crystal, system, theory, remark, Zn 1s BE shift (initial state only) vs. mean Zn BE of the defect-free film [eV], initial-state Zn 1s core-level binding energy shift relative to the same atom in the defect-free structure [eV]
amorphous InGaZnO_x (In/Ga/Zn molar ratio 3/1/2), "Zn atom (bonded to 4 O; 3.63 Å from the defect) at an O vacancy (charge 0; the missing O was bonded to 1 In, 1 Ga and 2 Zn; nearest metals Ga at 1.8 Å, Zn at 1.9 Å, Zn at 2.4 Å, In at 2.5 Å and In at 3.4 Å)", r2SCAN, not checked against measurements; a learned potential made the glass; with the core hole its sign may differ, -0.43, 0.10
amorphous InGaZnO4 of low density (5.53 g/cm³), "Zn atom (bonded to 4 O; 2.62 Å from the defect) at interstitial H (charge -1; as a hydroxyl; nearest metals In at 2.5 Å, Ga at 2.5 Å, Ga at 2.6 Å, Zn at 2.6 Å and In at 3.1 Å)", r2SCAN, "not checked against measurements; a learned potential made the glass; metals trap two of the electrons, and in HSE06 such forms are almost never as stable as charge +1; includes a lasting rearrangement of the glass; without the cell's charged background, about 0.2 eV higher per unit of positive charge; with the core hole its sign may differ", -0.12, -0.10
amorphous InGaZnO_x (In/Ga/Zn molar ratio 5/1/6), "Zn atom (bonded to 4 O; 2.84 Å from the defect) at interstitial H (charge -1; as a hydroxyl; nearest metals In at 2.6 Å, In at 2.7 Å, In at 2.7 Å, Zn at 2.8 Å and Ga at 2.9 Å)", r2SCAN, "not checked against measurements; a learned potential made the glass; metals trap two of the electrons, and in HSE06 such forms are almost never as stable as charge +1; includes a lasting rearrangement of the glass; without the cell's charged background, about 0.2 eV higher per unit of positive charge; with the core hole its sign may differ", 0.88, 0.94
amorphous In-Ga-Zn oxide (In:Ga:Zn = 1:3:2), "Zn atom (bonded to 4 O; 3.46 Å from the defect) at an O vacancy holding one H (charge -1; as H on metal; the missing O was bonded to 2 Ga and 1 Zn; nearest metals Zn at 1.2 Å, Ga at 1.8 Å, Ga at 2.2 Å, Zn at 3.1 Å and Zn at 3.6 Å)", r2SCAN, "not checked against measurements; a learned potential made the glass; metals trap two of the electrons, and in HSE06 such forms are almost never as stable as charge +1; includes a lasting rearrangement of the glass; without the cell's charged background, about 0.2 eV higher per unit of positive charge; with the core hole its sign may differ", -0.02, 0.02
amorphous InGaZnO_x (In/Ga/Zn molar ratio 1/3/6), "Zn atom (bonded to 4 O; 3.30 Å from the defect) at an O vacancy holding two H (charge 0; as two H on metals; the missing O was bonded to 1 Ga and 3 Zn; nearest metals Zn at 2.0 Å, Zn at 2.1 Å, Ga at 2.6 Å, Zn at 2.8 Å and Zn at 3.3 Å)", r2SCAN, not checked against measurements; a learned potential made the glass; with the core hole its sign may differ, -0.29, -0.20
a-GaZnO (Ga:Zn = 1:1), "Zn atom (bonded to 5 O; 3.44 Å from the defect) at interstitial H (charge -1; as H on metal; nearest metals Zn at 1.6 Å, Ga at 2.6 Å, Zn at 2.6 Å, Zn at 3.0 Å and Ga at 3.1 Å)", r2SCAN, "not checked against measurements; a learned potential made the glass; usually not the lowest form at this charge; without the cell's charged background, about 0.2 eV higher per unit of positive charge; with the core hole its sign may differ", -0.03, 0.02
amorphous In-Ga-Zn oxide (In:Ga:Zn = 4:2:3), "Zn atom (bonded to 5 O; 3.03 Å from the defect) at interstitial H (charge -1; as H on metal; nearest metals In at 2.0 Å, In at 2.0 Å, In at 2.3 Å, Zn at 3.0 Å and Zn at 3.0 Å)", r2SCAN, "not checked against measurements; a learned potential made the glass; usually not the lowest form at this charge; includes a lasting rearrangement of the glass; without the cell's charged background, about 0.2 eV higher per unit of positive charge; with the core hole its sign may differ", 0.12, 0.12
amorphous Ga-Zn oxide (Ga:Zn = 1:2), "Zn atom (bonded to 4 O; 2.12 Å from the defect) at an O vacancy (charge +2; the missing O was bonded to 4 Zn; nearest metals Zn at 2.1 Å, Zn at 2.4 Å, Zn at 2.5 Å, Zn at 2.9 Å and Ga at 3.0 Å)", r2SCAN, "not checked against measurements; a learned potential made the glass; includes a lasting rearrangement of the glass; without the cell's charged background, about 0.2 eV higher per unit of positive charge; with the core hole its sign may differ", 0.51, 0.43